Computed values

Q: What does SevenNet-l3i5 (machine-learned potential) give for Ti4CoCu3 in I4mm, No. 107 (biaxially strained by +1.6% in the (001) plane)?
A: The total energy per atom referenced to zero strain is 3.579 meV atom⁻¹ and the average of the two in-plane principal stresses (tension taken as positive) is 2.581 GPa.

Q: What does PET-OMAD-S (machine-learned potential) give for Sb2InSn in P4/mmm (-3% biaxial strain in the (001) plane, other dimensions held)?
A: The total energy per atom referenced to zero strain is 25.13 meV atom⁻¹ and the average of the two in-plane principal stresses (tension taken as positive) is -5.268 GPa.